First-principles data

Q: What does DFT (r2SCAN) give for Er2OsAl3 in P6_3/mmc, #194?
A: The theoretical density is 9.02 g/cm^3, the energy above the convex hull of competing phases is -113 meV per atom and the N(EF) is 0.53 per eV per atom.

Task: estimate the DFT (r2SCAN) result for Pa3Al in Pm-3m, #221.
Answer: theoretical density 12.97 g/cm^3, energy above the convex hull of competing phases 46 meV per atom, cohesive energy (E_coh) 5.80 eV/atom and N(EF) 2.12 per eV per atom

Q: What does DFT (r2SCAN) give for ZrTi2Sb in P4_2/mmc, #131?
A: The theoretical density is 6.61 g/cm^3, the energy above the convex hull of competing phases is 166 meV per atom, the cohesive energy (E_coh) is 4.81 eV/atom and the N(EF) is 1.11 per eV per atom.

Q: What does DFT (r2SCAN) give for Cu27Ag13 in P1, #1?
A: The theoretical density is 9.64 g/cm^3, the energy above the convex hull of competing phases is 106 meV per atom, the cohesive energy (E_coh) is 3.45 eV/atom and the N(EF) is 0.27 per eV per atom.

Task: estimate the DFT (r2SCAN) result for CuBC4N4 in P-43m, #215.
Answer: theoretical density 1.90 g/cm^3, energy above the convex hull of competing phases 492 meV per atom and cohesive energy (E_coh) 5.76 eV/atom
Experiment gives it a density of 1.849 g/cm³ (from X-ray cell).

Q: What does DFT (r2SCAN) give for MgCd2ZnTe4 in I-4, #82?
A: The theoretical density is 5.17 g/cm^3, the energy above the convex hull of competing phases is 8 meV per atom and the cohesive energy (E_coh) is 2.48 eV/atom.

Task: estimate the DFT (r2SCAN) result for Cd4TeS3 in P-43m.
Answer: theoretical density 5.06 g/cm^3, energy above the convex hull of competing phases 34 meV per atom and cohesive energy (E_coh) 2.64 eV/atom

Task: estimate the DFT (r2SCAN) result for MnFe2Co3 in P4/mmm, #123.
Answer: theoretical density 8.25 g/cm^3, energy above the convex hull of competing phases 2 meV per atom, cohesive energy (E_coh) 4.68 eV/atom and N(EF) 0.15 per eV per atom

Q: What does DFT (r2SCAN) give for WNi3 in I4/mmm?
A: The theoretical density is 12.89 g/cm^3, the cohesive energy (E_coh) is 5.52 eV/atom and the N(EF) is 0.68 per eV per atom.

Task: estimate the DFT (r2SCAN) result for Sr4Al6O12Te in I-43m, #217.
Answer: theoretical density 3.33 g/cm^3, energy above the convex hull of competing phases -14 meV per atom and cohesive energy (E_coh) 6.06 eV/atom

Task: estimate the DFT (r2SCAN) result for Zr3Te in I-4, #82.
Answer: theoretical density 7.25 g/cm^3, energy above the convex hull of competing phases -20 meV per atom, cohesive energy (E_coh) 5.41 eV/atom and N(EF) 0.70 per eV per atom

Task: estimate the DFT (r2SCAN) result for chalcopyrite BeGeAs2.
Answer: theoretical density 4.86 g/cm^3, energy above the convex hull of competing phases -66 meV per atom and cohesive energy (E_coh) 3.60 eV/atom